When Cr2MgLi2O5 in C2, monoclinic is calculated with r2SCAN+U, the volumetric mass density is 4.22 g/cm^3.